## Sb2O3 [Pccn]
diffusion Monte Carlo on cohesion (with LDA's fixed nodes, against r²SCAN) results
diffusion Monte Carlo correction to the cohesive energy: 0.02 eV per atom

## orthorhombic BaO$_{3}$(010) surface [Aea2, No. 41]
r2SCAN results
ionisation energy: 4.65 eV

## kotoite (magnesium orthoborate)
r2SCAN results
D$_{calc}$: 3.10 g/cm³
ΔE vs. competing phases: -11 meV atom⁻¹
atomisation energy per atom: 6.03 eV per atom
experiment: density = 3.1 g/cm³ (kotoite, measured specific gravity)

## monoclinic WSrN$_{3}$ [P2$_{1}$/c, No. 14]
r2SCAN results
cell volume per atom: 17.6 Å³/atom

## monoclinic HfCuF$_{6}$ [C2/m, No. 12]
r²SCAN+U results
formation enthalpy: -3.23 eV per atom

## Ca3MgSi2O8 [P21/c], (001) surface
r2SCAN results
γ$_{surf}$: 1.21 J m-2

## monoclinic Zr$_{2}$MgO$_{5}$(310) surface [C2/c, No. 15]
r2SCAN results
γ$_{surf}$: 1.12 J m-2

## orthorhombic ordered NiSn$_{0.5}$Ge$_{0.5}$ [Pbcm, No. 57]
r2SCAN results
magnetic moment: 0.00 Bohr magnetons per atom